Simulation summary

With r2SCAN on r2SCAN+rVV10 geometries, we obtain for a surface O atom (bonded to Hf, and to P of the adsorbate; 0.1 Å above the adsorbate-free surface's top heavy atom) beside reacted PCl3 (split into Cl2P (on Hf and O) and Cl (on Hf)) on hydroxylated (-111) face of monoclinic-phase HfO2 bearing 2.3 terminal and 2.3 bridging OH groups per square nanometer (coverage 0.76 per nm²) (remark: other products may be lower) a net Bader charge of the oxygen atom in the ground state of -1.46 e and a Bader charge on core-ionised O, counting the hole's positive charge of -0.87 e.